Computed values

Q: What does r2SCAN+rVV10+SOC give for perovskite ZnGeO3 (space group Pnma, no. 62)?
A: The calculated widest gap near the Fermi level is 2.822 eV and the calculated gap between filled and empty levels is 2.822 eV.

Q: What does PBEsol give for LiGeBiTe3 (space group P3m1)?
A: The volume is 27.6 Å³ per atom.

Task: estimate the r²SCAN result for the (11-20) surface of BeCd4SSe4 (space group R3m) (8.2 Å film).
Answer: electron affinity 4.05 eV

Task: estimate the rVV10 result for Ti2Br4ICl (space group Pm).
Answer: formation energy -1.51 eV per atom

Task: estimate the HSE06 result for Ga replacing Ge (Ga_Ge) (next to 5 Ni and 4 Pt) in tetragonal PtNi3Ge2 (space group P4mm, no. 99) (1 in 8) (remark: doubtful: it includes the strain energy of another functional's geometry).
Answer: substitution energy -0.37 eV

Q: What does r2SCAN+SOC give for cubic V6RhPd (space group Pm-3, no. 200)?
A: The density of states within about 0.4 eV of the Fermi level is 1.084 states/eV per atom.

Q: What does LDA give for the neutral Se self-interstitial (Se_i) in monoclinic Sn2SSe2Te (space group C2/m, no. 12) (24-atom cell)?
A: The calculated gap between filled and empty levels is 0.000 eV.

Q: What does HISS give for a (001)-oriented surface of orthorhombic Mn6Co5Ni (space group Immm, no. 71) (12.0 Å film)?
A: The calculated band gap is 0.00 eV.

Q: What does r2SCAN+SOC give for a (110)-oriented surface of orthorhombic YTaO4 (space group Pmn2_1, no. 31) (9.7 Å film) (remark: doubtful: the cells may differ in a second way, such as a distortion that only some of them made, so their differences needn't come from the stated change)?
A: The surface energy is 0.61 J/m².

Task: estimate the r2SCAN+D3(BJ) result for hexagonal ScIrSn (space group P-62m, no. 189).
Answer: volume 18.5 Å³ per atom

Task: estimate the r²SCAN result for tetragonal TaZnAl2 (space group P4/mmm, no. 123).
Answer: lattice constant a 3.970 Å and lattice constant c 3.868 Å

Q: What does PBEsol give for a (100)-oriented surface of tetragonal SrLa4Pt4 (space group I4/m, no. 87) (4.8 Å film)?
A: The density of states within about 0.2 eV of the Fermi level is 0.781 states/eV per atom.

Task: estimate the AM05 result for a neutral vacant Ag site (Va_Ag) (next to 9 Ag and 3 Cu) in rhombohedral Ag3Cu2 (space group R-3m, no. 166) (35-atom cell, Ag-rich) (remark: doubtful: it includes the strain energy of another functional's geometry).
Answer: formation energy 1.10 eV

Q: What does HSE06 give for a (001) film of Ir6NiGa5 (about 13 Å thick ({110} on the underlying cubic axes), with In for the outermost Ga)?
A: The calculated band gap is 0.00 eV.

Q: What does r²SCAN give for a neutral Sc-on-Au antisite in Sc2AuGa3 (space group P3m1) (36-atom cell)?
A: The density of states within about 0.4 eV of the Fermi level is 0.370 states/eV per atom.

Q: What does r²SCAN give for a (110)-oriented surface of cubic Sc2PtPd (space group Fm-3m, no. 225) (11.5 Å film)?
A: The mean distance to the nearest neighbour is 2.764 Å, the distance between the film's outermost nuclei is 9.311 Å and the shortest distance between two atoms is 2.654 Å.

Q: What does mBEEF give for the (100) surface of In3Ga2As5 (space group C2) (18.7 Å film)?
A: The ionization potential is 4.77 eV.

Task: estimate the PBEsol result for Ag replacing Y (Ag_Y) in ThSi2-type YSi2 (1 in 18).
Answer: density of states within about 0.4 eV of the Fermi level 0.433 states/eV per atom

Task: estimate the r²SCAN result for a neutral Ti vacancy in TiCu2Al (space group P2/m) (36-atom cell, from the pure elements).
Answer: formation energy 0.99 eV

Q: What does HISS give for the (11-20) surface of SrZnOTe (space group P63mc) (8.3 Å film)?
A: The ionization potential is 5.58 eV.

Q: What does HSE06 give for Zn4Cd6SeSTe8 (space group P1) (remark: doubtful: it includes the strain energy of another functional's geometry)?
A: The energy of mixing from Zn2Cd3SeTe4 and Zn2Cd3STe4 in the Cm structure is 0.129 meV/atom.

Q: What does r²SCAN give for a (100)-oriented surface of monoclinic HfAu5 (space group C2/m, no. 12) (13.2 Å film)?
A: The work function is 4.96 eV.

Q: What does r²SCAN give for AgCu2TiS4 (space group I-42m)?
A: The density of states within about 0.4 eV of the Fermi level is 0.657 states/eV per atom.

Task: estimate the EAM (force field) result for Pt4NiCu4 (space group I4/mmm).
Answer: volume 12.5 Å³ per atom

Q: What does PBEsol give for rhombohedral MgSc2Hf (space group R-3m, no. 166)?
A: The density of states within about 0.2 eV of the Fermi level is 1.337 states/eV per atom, the mean Fermi velocity is 1.866 10⁵ m/s, the shear modulus (Hill average) is 29.09 GPa, the Young's modulus (Hill average) is 75.00 GPa, the elastic constant C11 is 103.8 GPa and the elastic constant C12 is 50.71 GPa.

Task: estimate the HSE06 result for a neutral interstitial O atom (O_i) in monoclinic FeIr2 (space group P2_1/m, no. 11) (24-atom cell).
Answer: density of states within about 0.4 eV of the Fermi level 0.538 states/eV per atom, spin polarisation near the Fermi level -2.44 %, net spin moment of the cell 1.35 μB and largest spin moment on one atom 3.477 μB

Task: estimate the PBEsol+DMFT result for a (010)-oriented surface of monoclinic Sr2FeNbO6 (space group P2_1/c, no. 14) (5.6 Å film) (remark: not the ground state).
Answer: largest lasting moment of a d shell in the paramagnet 4.647 μB and largest instantaneous moment of a d shell 4.682 μB

Q: What does LDA give for Y2PtSi (space group Amm2)?
A: The density of states within about 0.2 eV of the Fermi level is 0.662 states/eV per atom and the mean Fermi velocity is 3.023 10⁵ m/s.

Q: What does PBEsol give for Ti substituting for La in LaAlWO6 (space group P312) (1 in 6)?
A: The substitution energy is 4.15 eV.

Task: estimate the r2SCAN+SOC result for W replacing Co (W_Co) in A15 V3Co (1 in 8).
Answer: density of states within about 0.4 eV of the Fermi level 0.876 states/eV per atom

Q: What does PET-OMAD-S (machine-learned potential) give for a (100)-oriented surface of monoclinic Pd2Au6Al (space group C2/m, no. 12) (21.1 Å film)?
A: The surface energy is 1.17 J/m².

Q: What does r2SCAN-L give for triclinic NbWS3Se (space group P1, no. 1)?
A: The density of states within about 0.4 eV of the Fermi level is 0.446 states/eV per atom.